Simulation summary

monoclinic C6H16MgO8 (space group P2_1/c); r2SCAN+rVV10; H 1s orbital occupancy per atom 0.5; mean energy of the filled hydrogen 1s states measured from the valence band edge -4.79 eV; C 2p orbital occupancy per atom 2.7; mean energy of the filled carbon 2p states measured from the valence band edge -3.82 eV; O 2p orbital occupancy per atom 4.9; mean energy of the filled oxygen 2p states measured from the valence band edge -3.02 eV
monoclinic CrInF4 (space group C2/c); r2SCAN+U; In 5s orbital occupancy per atom 1.7; mean energy of the filled indium 5s states measured from the valence band edge -2.11 eV; In 5p orbital occupancy per atom 0.6; mean energy of the filled indium 5p states measured from the valence band edge -4.30 eV; Cr 3d orbital occupancy per atom 3.9; mean energy of the filled chromium 3d states measured from the valence band edge -4.17 eV
tetragonal PtSm2BaO5 (space group P4/mbm); DFT (r2SCAN); Ba 5p orbital occupancy per atom 5.9; mean energy of the filled barium 5p states measured from the valence band edge -11.98 eV; Sm 5d orbital occupancy per atom 1.3; mean energy of the filled samarium 5d states measured from the valence band edge -3.38 eV; Pt 5d orbital occupancy per atom 8.3; mean energy of the filled platinum 5d states measured from the valence band edge -2.54 eV
monoclinic Er2Mo3O10(SeO3)2·H2O (space group P2_1/m); DFT (r2SCAN); Er 5d orbital occupancy per atom 1.1; mean energy of the filled erbium 5d states measured from the valence band edge -3.91 eV; Mo 4d orbital occupancy per atom 3.3; mean energy of the filled molybdenum 4d states measured from the valence band edge -5.04 eV; H 1s orbital occupancy per atom 0.4; mean energy of the filled hydrogen 1s states measured from the valence band edge -7.13 eV
monoclinic Cu2F5 (space group C2/c); DFT (r2SCAN); Cu 3d orbital occupancy per atom 8.9; mean energy of the filled copper 3d states measured from the valence band edge -3.21 eV; F 2p orbital occupancy per atom 5.7; mean energy of the filled fluorine 2p states measured from the valence band edge -3.71 eV
BaLaIn (space group P4/nmm); DFT (r2SCAN); Ba 5p orbital occupancy per atom 5.9; normalized first moment of the occupied Ba 5p projected density of states about EF -14.33 eV; La 5d orbital occupancy per atom 2.2; normalized first moment of the occupied La 5d projected density of states about EF -1.23 eV; La 4f orbital occupancy per atom 0.1; normalized first moment of the occupied La 4f projected density of states about EF -0.61 eV
Pb3O2(SO4) (space group Cmcm); r2SCAN+rVV10; O 2p orbital occupancy per atom 4.9; mean energy of the filled oxygen 2p states measured from the valence band edge -3.33 eV
monoclinic Sc5KS8 (space group C2/m); DFT (r2SCAN); K 3p orbital occupancy per atom 6.0; mean energy of the filled potassium 3p states measured from the valence band edge -13.51 eV; Sc 3d orbital occupancy per atom 1.6; S 3p orbital occupancy per atom 4.8; mean energy of the filled sulfur 3p states measured from the valence band edge -2.00 eV
cubic CuFe4Zr (space group F-43m); DFT (r2SCAN); Zr 4d orbital occupancy per atom 3.3; normalized first moment of the occupied Zr 4d projected density of states about EF -2.43 eV; Fe 3d orbital occupancy per atom 6.8; normalized first moment of the occupied Fe 3d projected density of states about EF -2.54 eV; Cu 3d orbital occupancy per atom 9.7; normalized first moment of the occupied Cu 3d projected density of states about EF -3.02 eV
Ba4Y2Cu5PdO14 (space group Pmmm); r2SCAN+U; Pd 4d orbital occupancy per atom 8.3; normalized first moment of the occupied Pd 4d projected density of states about EF -3.22 eV; O 2p orbital occupancy per atom 5.1; normalized first moment of the occupied O 2p projected density of states about EF -2.45 eV
hexagonal PtIr2Mg3La3 (space group P-62m); DFT (r2SCAN); Pt 5d orbital occupancy per atom 9.3; normalized first moment of the occupied Pt 5d projected density of states about EF -3.42 eV
C22H26F4I2N4O2 (space group P-1); r2SCAN+rVV10; N 2p orbital occupancy per atom 3.7; mean energy of the filled nitrogen 2p states measured from the valence band edge -4.49 eV; I 5p orbital occupancy per atom 4.9; mean energy of the filled iodine 5p states measured from the valence band edge -0.64 eV; F 2p orbital occupancy per atom 5.2; mean energy of the filled fluorine 2p states measured from the valence band edge -5.59 eV
tetragonal BiIn2La (space group P4/mmm); r2SCAN+rVV10; In 5p orbital occupancy per atom 1.7; normalized first moment of the occupied In 5p projected density of states about EF -2.71 eV; Bi 6s orbital occupancy per atom 1.6; normalized first moment of the occupied Bi 6s projected density of states about EF -11.01 eV; Bi 6p orbital occupancy per atom 3.1; normalized first moment of the occupied Bi 6p projected density of states about EF -2.77 eV
monoclinic AlLiNaF5 (space group C2/c); DFT (r2SCAN); Al 3p orbital occupancy per atom 0.5; mean energy of the filled aluminum 3p states measured from the valence band edge -3.03 eV; F 2p orbital occupancy per atom 5.7; mean energy of the filled fluorine 2p states measured from the valence band edge -1.57 eV
orthorhombic Co6ZrHf5 (space group Immm); DFT (r2SCAN); Hf 5d orbital occupancy per atom 3.2; normalized first moment of the occupied Hf 5d projected density of states about EF -2.61 eV; Zr 4d orbital occupancy per atom 3.2; normalized first moment of the occupied Zr 4d projected density of states about EF -2.55 eV; Co 3d orbital occupancy per atom 7.7; normalized first moment of the occupied Co 3d projected density of states about EF -2.51 eV
PdPt5Zn2 (space group Pbam); DFT (r2SCAN); Pd 4d orbital occupancy per atom 9.3; normalized first moment of the occupied Pd 4d projected density of states about EF -2.98 eV; Pt 5d orbital occupancy per atom 9.1; normalized first moment of the occupied Pt 5d projected density of states about EF -3.28 eV; Zn 3d orbital occupancy per atom 10; normalized first moment of the occupied Zn 3d projected density of states about EF -7.15 eV
monoclinic Au3Mo2Ti4C3 (space group C2/c); DFT (r2SCAN); C 2p orbital occupancy per atom 3.3; normalized first moment of the occupied C 2p projected density of states about EF -4.36 eV
monoclinic NbCdO3F (space group P2_1/m); DFT (r2SCAN); F 2p orbital occupancy per atom 5.7; mean energy of the filled fluorine 2p states measured from the valence band edge -2.97 eV
Ti8Ga4C3N (space group P-3m1); DFT (r2SCAN); Ti 3d orbital occupancy per atom 2.8; normalized first moment of the occupied Ti 3d projected density of states about EF -2.37 eV; Ga 4s orbital occupancy per atom 1.2; normalized first moment of the occupied Ga 4s projected density of states about EF -5.97 eV; Ga 4p orbital occupancy per atom 2.3; normalized first moment of the occupied Ga 4p projected density of states about EF -2.58 eV
Cs2PaU3O12 (space group R-3m); DFT (r2SCAN); U 6d orbital occupancy per atom 1.6; normalized first moment of the occupied U 6d projected density of states about EF -4.96 eV; U 5f orbital occupancy per atom 2.5; normalized first moment of the occupied U 5f projected density of states about EF -3.39 eV; O 2p orbital occupancy per atom 4.6; normalized first moment of the occupied O 2p projected density of states about EF -3.87 eV
tetragonal AlGa3Cu4Y2 (space group P-4m2); DFT (r2SCAN); Ga 4p orbital occupancy per atom 2.6; normalized first moment of the occupied Ga 4p projected density of states about EF -2.71 eV; Al 3p orbital occupancy per atom 2.4; normalized first moment of the occupied Al 3p projected density of states about EF -3.16 eV
orthorhombic Sn3Cu2La3 (space group Cmcm); DFT (r2SCAN); La 5d orbital occupancy per atom 2.2; normalized first moment of the occupied La 5d projected density of states about EF -1.89 eV; La 4f orbital occupancy per atom 0.1; normalized first moment of the occupied La 4f projected density of states about EF -1.41 eV; Cu 3d orbital occupancy per atom 9.7; normalized first moment of the occupied Cu 3d projected density of states about EF -3.02 eV
BiNi2Te2 (space group R-3m); r2SCAN+rVV10; Te 5s orbital occupancy per atom 1.9; normalized first moment of the occupied Te 5s projected density of states about EF -11.68 eV; Te 5p orbital occupancy per atom 4.2; normalized first moment of the occupied Te 5p projected density of states about EF -3.46 eV
CoGa2Al6 (space group Immm); DFT (r2SCAN); Al 3p orbital occupancy per atom 1.9; normalized first moment of the occupied Al 3p projected density of states about EF -3.94 eV
tetragonal NbTiSr2O6 (space group P4/mmm); r2SCAN+U; Ti 3d orbital occupancy per atom 2.1; normalized first moment of the occupied Ti 3d projected density of states about EF -5.50 eV; Nb 4d orbital occupancy per atom 2.8; normalized first moment of the occupied Nb 4d projected density of states about EF -6.17 eV; O 2p orbital occupancy per atom 5.1; normalized first moment of the occupied O 2p projected density of states about EF -5.58 eV
monoclinic C12H10O2S2 (space group P2_1/c); r2SCAN+rVV10; C 2p orbital occupancy per atom 2.8; mean energy of the filled carbon 2p states measured from the valence band edge -4.50 eV; H 1s orbital occupancy per atom 0.7; mean energy of the filled hydrogen 1s states measured from the valence band edge -5.53 eV; O 2p orbital occupancy per atom 4.6; mean energy of the filled oxygen 2p states measured from the valence band edge -2.91 eV
rhombohedral SnY2S (space group R3m); DFT (r2SCAN); Y 4d orbital occupancy per atom 2.2; normalized first moment of the occupied Y 4d projected density of states about EF -2.84 eV; Sn 5s orbital occupancy per atom 1.5; normalized first moment of the occupied Sn 5s projected density of states about EF -7.33 eV; Sn 5p orbital occupancy per atom 2.8; normalized first moment of the occupied Sn 5p projected density of states about EF -2.14 eV
monoclinic Cu2PtNi6 (space group C2/m); DFT (r2SCAN); Ni 3d orbital occupancy per atom 8.8; normalized first moment of the occupied Ni 3d projected density of states about EF -2.08 eV; Pt 5d orbital occupancy per atom 9.1; normalized first moment of the occupied Pt 5d projected density of states about EF -3.92 eV; Cu 3d orbital occupancy per atom 9.7; normalized first moment of the occupied Cu 3d projected density of states about EF -2.99 eV
monoclinic HfCu2SeS2 (space group C2/m); DFT (r2SCAN); Cu 3d orbital occupancy per atom 9.7; mean energy of the filled copper 3d states measured from the valence band edge -2.62 eV; Hf 5d orbital occupancy per atom 2.8; Se 4p orbital occupancy per atom 4.7; mean energy of the filled selenium 4p states measured from the valence band edge -3.23 eV; S 3p orbital occupancy per atom 4.7
V4O3F9 (space group P1); r2SCAN+U; V 3d orbital occupancy per atom 2.9; mean energy of the filled vanadium 3d states measured from the valence band edge -3.43 eV; O 2p orbital occupancy per atom 4.6; mean energy of the filled oxygen 2p states measured from the valence band edge -3.89 eV; F 2p orbital occupancy per atom 5.6; mean energy of the filled fluorine 2p states measured from the valence band edge -4.85 eV
orthorhombic WPaTlO6 (space group Imma); DFT (r2SCAN); Pa 5f orbital occupancy per atom 1.5; mean energy of the filled protactinium 5f states measured from the valence band edge -1.83 eV; W 5d orbital occupancy per atom 3.0; mean energy of the filled tungsten 5d states measured from the valence band edge -4.27 eV; O 2p orbital occupancy per atom 4.7; mean energy of the filled oxygen 2p states measured from the valence band edge -2.24 eV
helvine (Mn4Be3Si3O12S); r2SCAN+U; Mn 3d orbital occupancy per atom 5.2; mean energy of the filled manganese 3d states measured from the valence band edge -2.05 eV; Si 3p orbital occupancy per atom 0.9; mean energy of the filled silicon 3p states measured from the valence band edge -5.06 eV; O 2p orbital occupancy per atom 5.2; mean energy of the filled oxygen 2p states measured from the valence band edge -3.61 eV